Calculated properties

Q: What does r2SCAN+rVV10 shifted to the HSE06 gap give for K2TiAt6 (Fm-3m)?
A: The refractive index at long wavelengths is 2.60, the electronic permittivity is 6.75, the refractive index at 589 nm is 1.80, the onset of direct absorption at 1 per μm is 1.45 eV, the theoretical onset above band gap is 0.09 eV and the onset of direct absorption at 10 per μm is 1.79 eV.

Task: estimate the r2SCAN shifted to the HSE06 gap result for CdCs2H5Rb (#140).
Answer: refractive index at long wavelengths 1.74, electronic permittivity 3.02, refractive index at 589 nm 1.79, birefringence at long wavelengths 0.014, birefringence at 589 nm 0.019 and Abbe number 20

Q: What does r2SCAN+U shifted to the HSE06 gap give for Mg2MoO6U (#146)?
A: The refractive index at long wavelengths is 2.19, the electronic permittivity is 4.82, the refractive index at 589 nm is 2.36, the birefringence at long wavelengths is 0.029, the birefringence at 589 nm is 0.046 and the onset of direct absorption at 1 per μm is 2.64 eV.

Task: estimate the r2SCAN+rVV10 shifted to the HSE06 gap result for C28H24N2O4S2 (#2).
Answer: refractive index at long wavelengths 1.85, electronic permittivity 3.41, refractive index at 589 nm 1.93, birefringence at long wavelengths 0.414, birefringence at 589 nm 0.524 and Abbe number 11

Task: estimate the r2SCAN shifted to the HSE06 gap result for ClN2Sr2 (#15).
Answer: refractive index at long wavelengths 2.76, electronic permittivity 7.63, birefringence at long wavelengths 1.414, birefringence at 589 nm 0.423, onset of direct absorption at 1 per μm 1.22 eV and theoretical onset above band gap 0.20 eV

Q: What does r2SCAN+rVV10 shifted to the HSE06 gap give for C10H10CoN12O2 (#14)?
A: The refractive index at long wavelengths is 1.78, the electronic permittivity is 3.16, the refractive index at 589 nm is 1.82, the birefringence at long wavelengths is 0.441, the birefringence at 589 nm is 0.480 and the Abbe number is 26.

Task: estimate the r2SCAN shifted to the HSE06 gap result for Ba2LaO6Ta (#14).
Answer: refractive index at long wavelengths 2.02, electronic permittivity 4.07, refractive index at 589 nm 2.06, birefringence at long wavelengths 0.018, birefringence at 589 nm 0.019 and Abbe number 36

Task: estimate the r2SCAN+rVV10 shifted to the HSE06 gap result for Br5K3Mg (#140).
Answer: refractive index at long wavelengths 1.69, electronic permittivity 2.85, refractive index at 589 nm 1.72, birefringence at long wavelengths 0.006, birefringence at 589 nm 0.006 and Abbe number 37